First-principles data

1. Nb₃Ir [Pm3̄n], lithium dopant on a niobium site, substituted fraction x = 1/24: r2SCAN meta-GGA density of states within about 0.4 eV of the Fermi level 0.647 states/eV per atom
2. NaAg3HfS4 [P-43m], neutral Hf vacancy, 36-atom cell, from the pure elements: DFT (PBEsol) (remark: doubtful) defect formation energy 7.8 eV
3. HfTiNbN₃(112̄0) surface [P3m1], 6.2 Å thick: DFT (PBEsol) work function 3.3 eV
4. Al₂BP₂As [P3m1]: r2SCAN meta-GGA mean electron mass 0.35 m_e
5. Cu₃CaYS₄ [P4̄3m]: PET-OMAD-S (machine-learned potential) volume 22 Å³/atom
6. ordered InSe₀.₅S₀.₅(110) surface [Pmn2₁], 3.8 Å thick: vdW-DF3-opt1 calculated smallest direct gap 0.995 eV
7. Hf₂MoIn(110) surface [P4/mmm], 9.7 Å thick: DFT (PBEsol) surface energy 2.0 J/m2
8. ScGaAl [Pnma], (001) surface, 7.9 Å film: HSE06 hybrid DFT density of states within about 0.2 eV of the Fermi level 0.359 states/eV per atom